Calculated properties

MoVTe4 (P-6m2), -4.5% uniaxial strain along [1-100], other dimensions held
functional: optB88-vdW
highest spin magnetic moment among all atomic sites: 0.885 μ_B

CaFe2S4 (I4/m, #87)
functional: LDA+U
highest spin magnetic moment among all atomic sites: 3.770 μ_B

BaRhPO6 (P312)
functional: mBJ
highest spin magnetic moment among all atomic sites: 1.080 μ_B

Sr4MnCuO6 (C2/m, #12)
functional: OFR2
highest spin magnetic moment among all atomic sites: 3.085 μ_B